Task: estimate the DFT-PBE result for C14 Laves phase NbFe2 [P63/mmc] (+2% biaxial strain in the (0001) plane, other dimensions held) (remark: doubtful).
Answer: E_strain 12.37 meV/atom

Task: estimate the DFT-PBEsol result for In₃Ga₃PAs₅ [Pmm2, no. 25] (-0.75% [001] uniaxial strain).
Answer: E_strain 0.264 meV/atom and stress along the uniaxial loading direction (positive for tension) -0.413 GPa

Q: What does DFT-HSE06 give for Zn4S3O [P3m1] (-1% biaxial strain in the (0001) plane) (remark: doubtful: it includes the strain energy of another functional's geometry)?
A: The E_strain is 6.207 meV/atom.

Q: What does PET-MAD-S 1.6+D3(BJ) (machine-learned potential) give for ordered Mg₀.₃₇₅Zn₀.₆₂₅O [Cm, no. 8] ((100) plane strained biaxially by -2.25%)?
A: The E_strain is 8.043 meV/atom and the average in-plane normal stress (+ tensile, − compressive) is -5.061 GPa.

Task: estimate the CHGNet 0.3.0 (machine-learned potential) result for roquesite (copper indium sulfide) (-0.75% [110] uniaxial strain).
Answer: E_strain 0.085 meV/atom and stress along the uniaxial loading direction (positive for tension) -0.145 GPa

Q: What does DFT-PBE give for ordered Cd₀.₂₅Zn₀.₇₅S₀.₅Te₀.₅ [P4̄m2, no. 115] ((001) plane strained biaxially by -0.8%)?
A: The E_strain is 0.844 meV/atom.

Q: What does PBE+D3(BJ) give for TiSn₂S₄Se₂ [P3̄m1, no. 164] (+1.6% (0001) biaxial strain, out-of-plane dimension fixed)?
A: The E_strain is 5.032 meV/atom and the average in-plane normal stress (+ tensile, − compressive) is 2.308 GPa.

Q: What does PET-OMAD-S (machine-learned potential) give for ordered YSc₀.₅In₀.₅N₂ [Cm, no. 8] ((001) plane strained biaxially by -2%)?
A: The E_strain is 11.69 meV/atom and the average in-plane normal stress (+ tensile, − compressive) is -7.407 GPa.

Task: estimate the PET-MAD-S 1.6+D3(BJ) (machine-learned potential) result for Mg₂ZnO₃ [C2/m, no. 12] (-3% (001) biaxial strain, out-of-plane dimension fixed).
Answer: E_strain 23.99 meV/atom and average in-plane normal stress (+ tensile, − compressive) -14.86 GPa

Q: What does MACE-MPA-0 (machine-learned potential) give for potassium tetrasilicate (K₂Si₄O₉) [P1̄, no. 2] (-0.8% [100] uniaxial strain)?
A: The E_strain is 0.185 meV/atom and the stress along the uniaxial loading direction (positive for tension) is -0.457 GPa.

Q: What does DFT-PBEsol give for ordered BaZr₀.₅Ti₀.₅O₃ [P4/mmm, no. 123] (+3% uniaxial deformation along [001], cell otherwise fixed)?
A: The E_strain is 11.09 meV/atom and the stress along the uniaxial loading direction (positive for tension) is 8.268 GPa.

Q: What does GFN1-xTB (tight binding) give for wurtzite GaN [P63mc] (+1% biaxial strain in the (0001) plane)?
A: The E_strain is 1.736 meV/atom and the average in-plane normal stress (+ tensile, − compressive) is 2.107 GPa.

Q: What does PET-OMat-S (machine-learned potential) give for Mn2FeTe3 [R32] (-0.75% biaxial strain in the (0001) plane)?
A: The E_strain is 0.537 meV/atom and the average in-plane normal stress (+ tensile, − compressive) is -0.502 GPa.

Q: What does SevenNet-0 (machine-learned potential) give for BaSrBi [I4/mmm, no. 139] (+2% (001) biaxial strain, out-of-plane dimension fixed)?
A: The E_strain is 3.260 meV/atom and the average in-plane normal stress (+ tensile, − compressive) is 0.579 GPa.

Task: estimate the DFT-r2SCAN result for AuCu3-type ThSn₃ ((001) plane strained biaxially by -2%) (remark: doubtful).
Answer: E_strain 3.807 meV/atom

Q: What does EAM (force field) give for hcp ruthenium ((0001) plane strained biaxially by +0.75%)?
A: The E_strain is 1.945 meV/atom and the average in-plane normal stress (+ tensile, − compressive) is 1.903 GPa.